First-principles data

At the r²SCAN level, BaAu3As (space group I4mm, No. 107) shows a states at the Fermi level of 0.32 per eV per atom.
According to r²SCAN, MgNi5Al4 (space group P4/mmm, No. 123) has a colour CIELAB (L*) of 69, a colour CIELAB (a*) of 6, a colour CIELAB (b*) of -9 and a colour CIELAB (C*) of 10.
At the r²SCAN level, HoReB4 (space group Pbam) shows a colour CIELAB (L*) of 72, a colour CIELAB (a*) of -1, a colour CIELAB (b*) of 2 and a colour CIELAB (C*) of 2.
At the r²SCAN level, Hf4CuAlN2 (space group P-6m2, No. 187) shows an electrons per atom (filled shells, Hf 5d) of 2.8, a band centre from the Fermi level (filled shells, Hf 5d) of -2.75 eV, an electrons per atom (filled shells, Cu 3d) of 9.6, a band centre from the Fermi level (filled shells, Cu 3d) of -3.10 eV, an electrons per atom (filled shells, Al 3p) of 2.2 and a band centre from the Fermi level (filled shells, Al 3p) of -2.60 eV.
According to r²SCAN, Sc2MoC3 (space group Pbam, No. 55) has an interband ε2 (3 eV) of 11 and an interband ε2 (5 eV) of 9.5.
At the r²SCAN level, Tl2Al2O(PO4)2 (space group P-1) shows an electrons per atom (filled shells, Tl 6s) of 1.9, a band centre from the valence band top (filled shells, Tl 6s) of -2.37 eV, an electrons per atom (filled shells, Tl 6p) of 0.5, a band centre from the valence band top (filled shells, Tl 6p) of -2.55 eV, an electrons per atom (filled shells, Al 3p) of 0.7 and a band centre from the valence band top (filled shells, Al 3p) of -4.39 eV.
At the r²SCAN level, LiBa2Ge3 (space group Fddd, No. 70) shows an electron density of states mass of 3.4 m_e, an effective density of conduction states at 300 K of 1.6e+20 per cm³, a distance to the next conduction band of 0.00 eV, a hole mass of 1.3 m_e, a hole density of states mass of 1.9 m_e and an effective density of valence states at 300 K of 6.8e+19 per cm³.
According to r²SCAN, NbCuIn2 (space group P4/mmm, No. 123) has an electrons per atom (filled shells, In 5p) of 2.2 and a band centre from the Fermi level (filled shells, In 5p) of -3.85 eV.
At the r²SCAN level, recoil-free γ-ray resonance absorption by antimony-121 in double perovskite LiLa2SbO6 shows an isomer shift against InSb (Sb) of 8.10 mm/s, a quadrupole coupling (Sb) of 0.63 mm/s, a field gradient Vzz (Sb) of -1.45 ×10²¹ V/m² and a field gradient's asymmetry (Sb) of 0.65.
According to r²SCAN, La15Y4Mg (space group P4/mmm, No. 123) has a nearest neighbours (La–La) of 3.70 Å, a nearest neighbours (La–Mg) of 3.70 Å and a nearest neighbours (La–Y) of 3.74 Å.
According to r2SCAN+U+rVV10, FeSbO2Br (space group P21) has a field gradient Vzz (Fe) of 16.8 ×10²¹ V/m², a field gradient's asymmetry (Fe) of 0.45, a field gradient Vzz (Sb) of -29.3 ×10²¹ V/m², a field gradient's asymmetry (Sb) of 0.14, a quadrupole coupling size (Sb) of 384 MHz and a highest NQR line (Sb) of 115 MHz.
According to r²SCAN, La3Al5S12 (space group Ia-3d, No. 230) has a gap slope with pressure of -4.1 meV/GPa, a calculated gap slope with log volume of 0.33 eV, a calculated least direct gap slope with log volume of 0.33 eV and a hydrostatic bulk modulus of 79.9 GPa.
At the HSE level, C6H6Br2O3 (space group C2/c, No. 15) shows a calculated band gap of 4.1 eV.
At the r²SCAN level, NaPuS2 (space group R-3m, No. 166) shows a mean electron effective mass of 11.00 m_e.
According to r²SCAN, Sr2Rh4InGe3 (space group P-4m2, No. 115) has a nearest neighbours (Rh–Ge) of 2.49 Å, a nearest neighbours (Rh–In) of 2.62 Å and a nearest neighbours (Sr–Rh) of 3.27 Å.
According to r²SCAN, WNi9Al2 (space group P4/mmm, No. 123) has a volume of 11 Å³/atom.
At the r2SCAN+U level, HoCrO4 (space group I41/a) (remark: 4f levels left out; 4f moments left out) shows a gap slope with pressure of -2.4 meV/GPa, a calculated gap slope with log volume of 0.39 eV, a calculated least direct gap slope with log volume of 0.29 eV, a log moment slope with log volume of 0.32 and a hydrostatic bulk modulus of 164 GPa.
At the r²SCAN level, Ca6Cu3Ge5 (space group Cm, No. 8) shows a mean Bader charge (Ca) of 1.35 e, a mean Bader charge (Cu) of -0.54 e and a mean Bader charge (Ge) of -1.30 e.
According to r2SCAN shifted to the HSE06 gap, CaNb4O11 (space group P6_322, No. 182) has a refractive index at long wavelengths of 2.23, an electronic permittivity of 4.98, a refractive index at 589 nm of 2.31, a birefringence at long wavelengths of 0.074, a birefringence at 589 nm of 0.085 and a Abbe number of 21.
According to r2SCAN+rVV10, BaPbMgTe3 (space group P2_1/m, No. 11) has a field gradient Vzz (Mg) of -0.66 ×10²¹ V/m², a field gradient's asymmetry (Mg) of 0.68, a quadrupole coupling size (Mg) of 3.18 MHz and a highest NQR line (Mg) of 0.886 MHz.
At the r²SCAN level, CaZnPb (space group P6_3/mmc, No. 194) shows a states at the Fermi level per eV per atom of its element (Ca 3d) of 0.092, a states at the Fermi level per eV per atom of its element (Zn 3d) of 0.002, a states at the Fermi level per eV per atom of its element (Pb 6s) of 0.006 and a states at the Fermi level per eV per atom of its element (Pb 6p) of 0.060.
At the r2SCAN shifted to the HSE06 gap + SOC level, Sr2CaBi2 (space group Ibam) shows a refractive index at long wavelengths of 3.14, an electronic permittivity of 9.83, a refractive index at 589 nm of 3.59, a birefringence at long wavelengths of 0.150, a birefringence at 589 nm of 0.587 and an onset of direct absorption at 1 per μm of 0.98 eV.
At the r2SCAN+rVV10 shifted to the HSE06 gap level, Cs2Sr2BiAs (space group P4mm) shows a refractive index at 589 nm (across c) of 3.13 and a refractive index at 589 nm (along c) of 3.27.
According to r2SCAN+U+rVV10, RbKCuBr4 (space group P2_1/m, No. 11) has an energy above hull of 19 meV/atom and a density of 3.80 g/cm³.